Calculations on ordered MgSe0.5Te0.5 (space group R-3m, No. 166) (external pressure of 2 GPa) with LDA yield an atomic volume of 22 Å3/atom.
With MS-B86bl, we obtain for KRbLaSbSe4 (space group P2/m) an atomic volume of 33 Å3/atom.
With r²SCAN+D3(BJ)-ATM, we obtain for ordered CaTiSn0.5Si0.5O5 (space group C2, No. 5) (remark: doubtful: the cell and its end members may not have kept one structure) a mixing enthalpy with respect to C2/c CaTiSiO5 and C2/c CaTiSnO5 of 13.50 meV per atom.
With r²SCAN, we obtain for ZrCaSb (space group P4/nmm, No. 129) a room-temperature resistivity of 26 micro-ohm cm.
Calculations on CaMg2BN3 (space group P63/mmc, No. 194) with HSE06 (remark: without LO-TO splitting) yield a maximum zone-center phonon frequency (no LO-TO splitting) of 1830 cm-1.
With LDA (VWN), we obtain for Lu3YS8 (space group P1, No. 1) (in the YSc3S8 lattice) a calculated band-gap energy of 1.5 eV.
With LDA, we obtain for InTlCuAgS4 (space group I-4, No. 82) a second-order elastic constant C44 of 29.20 GPa, a Poisson's ratio (Voigt–Reuss–Hill average) of 0.369, a polycrystalline longitudinal elastic wave velocity vl of 4.123 km/s, a polycrystalline shear wave velocity of 1.878 km/s and a ΘD (elastic) of 224.1 K.
Calculations on AcNaSbH (space group P-6m2, No. 187) with HSE06 (remark: without LO-TO splitting) yield a maximum zone-center phonon frequency (no LO-TO splitting) of 857 cm-1.
With r²SCAN, we obtain for RuW (space group Pmma, No. 51) an E_form of 0.1 eV per atom.
Calculations on Sc2CSb (space group P63/mmc, No. 194) with r²SCAN+SOC yield a calculated band-gap energy of 0.0 eV.
With r²SCAN, we obtain for AgLaAlCa (space group P4mm, No. 99) a Drude ħω_p (rms average over x, y and z) of 2.752 eV, a ħω_p,ab of 3.175 eV, a Drude plasma energy ħω_p along the c axis of 1.599 eV, a mean ρ0 × λ over crystal directions of 27.11 10⁻¹⁶ Ω m², a basal-plane ρλ of 20.50 10⁻¹⁶ Ω m² and a ρ0λ along c of 76.52 10⁻¹⁶ Ω m².
Calculations on SnPt2Rh (space group P4/mmm, No. 123) with HSE06 yield a ΘD (elastic) of 321.6 K.
With PBEsol, we obtain for ordered Na0.5K0.5Se0.5S0.5 (space group P3m1, No. 156) (remark: without LO-TO splitting) a maximum zone-center phonon frequency (no LO-TO splitting) of 289 cm-1.
Calculations on ZnZrPbO5 (space group P-1) with PBEsol (remark: doubtful) yield a total (electronic + ionic) dielectric constant of 34.
Calculations on Cu6Pt3NiCo2 (space group C2/m, No. 12) with r²SCAN yield a density ρ of 12.52 g/cm^3, a ⟨dNN⟩ of 2.537 Å, an a of 4.562 Å, a b-axis lattice constant of 7.905 Å, a lattice parameter c of 8.545 Å and a cell angle beta (conventional cell) of 100.4 degrees.
With HSE06, we obtain for RbLiZrF6 (space group P312) an E_form of -3.6 eV per atom.